Computed values

PBE+rVV10L gives a neutral Co vacancy in Co4Nb4PbSn3 (P-43m, No. 215) (24-atom supercell, referenced to the pure elements) (remark: doubtful: it includes the strain energy of another functional's geometry) a formation energy E_f of 2.55 eV.
DFT-PBEsol predicts that a neutral Ge vacancy in a sheet of GeSb2Te4 (28-atom cell) (remark: doubtful) has a work function Φ of 4.67 eV.
DFT-PBE gives a (110)-oriented surface of rock-salt HNa (8.5 Å thin film) a γ_surf of 0.46 J m-2.
DFT (LDA) predicts that a (100)-oriented surface of GaMnNi2 (I4/mmm, No. 139) (7.5 Å thin film) has a work function Φ of 4.80 eV.